In2AlP2As in P3m1 by DFT (PBEsol) -> harmonic mean of the directional hole effective masses 0.161 m_0, G_Hill 34.24 GPa, aggregate Young's modulus Y (VRH) 88.11 GPa, elastic stiffness c11 121.7 GPa, elastic stiffness c12 46.34 GPa
rock-salt NbC in Fm-3m, at 2.5 GPa by PET-OMAD-S (machine-learned potential) -> bulk elastic modulus 276 GPa; vs lab value: NbC (Fm-3m) at ambient pressure: bulk modulus = 320 GPa (298 K, isothermal)
cubic perovskite CsCaF3 by DFT (r2SCAN) (remark: doubtful) -> harmonic mean of the directional hole effective masses 3.597 m_0
NaNCO in R3m, (0001) biaxial strain, ε = -1% by GLLB-SC -> electron effective mass m* 0.67 m_0
Al3P2As in I-4m2 by DFT (PBEsol) -> ε(0) 10.9
InBP2 in R-3m by DFT (PBE) -> frequency of the lowest Γ-point optical mode (negative values denote imaginary frequencies) -27.34 cm⁻¹
VRuSi in F-43m by DFT (PBEsol) -> unit cell dimension a 5.659 Å, ρ 6.600 g/cm³, mean nearest-neighbour distance 2.450 Å
Li2CP2 in I4/mmm by hybrid DFT (HSE06) -> calculated minimum direct energy gap 1.452 eV
Zr2CP in P-3m1 by DFT (LDA) -> calculated band gap 0.00 eV
rock-salt TaC, at 4 GPa by PET-OMAD-S (machine-learned potential) (remark: without LO-TO splitting) -> highest optical phonon frequency at Γ 577 cm⁻¹
CdMg2N2 in P-3m1 by B3LYP -> calculated band gap 1.94 eV
AgInSe2 in R-3m, keeping the NaInSe2 lattice by r2SCAN+D4 -> density of states within about 0.2 eV of the Fermi energy 0.116 states/eV per atom